- Zr6CO2 (space group P-31m): DFT (PBEsol) bulk modulus 171 GPa
- Sr4NiPd3Se8 (space group C2/m): SevenNet-0 (machine-learned potential) bulk modulus 35 GPa
- TiTa5NiPt (space group Pmm2): HSE06 hybrid DFT bulk modulus 220 GPa
- Pd8Al (space group I4/mmm): MEAM (force field) bulk modulus 191 GPa